* NiSbTe (space group P2₁3): r2SCAN electronic DOS in a window of about ±0.4 eV centered on the Fermi energy 0.479 states/eV per atom
* IrNbNi₄ (space group F4̄3m), neutral nickel vacancy (VNi), 24-atom cell: r2SCAN (remark: doubtful) total magnetization of the cell 6.465 μ_B
* In2GaTe2Se (space group Imm2): MS-PBEl electronic DOS in a window of about ±0.2 eV centered on the Fermi energy 0.398 states/eV per atom
* CaNi₂O₈P₂ (space group R3̄), strontium substitutional on calcium (SrCa), 1 in 4: HSE06 (remark: doubtful: it includes the strain energy of another functional's geometry) energy of substitution -0.69 eV
* beta′-MoO3 (space group P21/c), Ni substituting for Mo (site 1 of 2), 1 in 8: r2SCAN+rVV10 total magnetization of the cell 2 μ_B, maximum site-projected spin moment 0.853 μ_B
* (010)-oriented BaCd₂K₂Te₄ surface (space group C2/m), 6.9 Å film: PBEsol ⟨dNN⟩ 2.957 Å, film thickness measured between the outermost atomic centers 4.891 Å, shortest interatomic distance 2.602 Å
* LiNaO₂ (space group Cm): r2SCAN (remark: doubtful: the cell and its end members may not have kept one structure) mixing energy relative to LiO and NaO in the C2/m structure -4.575 meV/atom
* Pt₂Ta (space group Immm), neutral interstitial hydrogen (Hᵢ), 27-atom cell, Ta-rich: AM05 (remark: doubtful: it includes the strain energy of another functional's geometry) energy of formation 0.38 eV